Calculated properties

- isolated In(ads) at step B (triangular microfacet) of Pt(111): RPBE (remark: the same calculation in r2SCAN+rVV10 missed its lab check on barriers) Ea for hopping along the step foot 0.188 eV
- a single Fe adatom at a close-packed step of V(110): RPBE (remark: the same calculation in r2SCAN+rVV10 missed its lab check on barriers; the adatom is metastable, as it's lower once it enters or rearranges the surface; functionals disagree on its spin) Ea for hopping along the step foot 0.270 eV, step-descent barrier by hopping, from the upper step edge 1.162 eV, activation energy for step descent via the exchange mechanism, starting at the upper edge 0.200 eV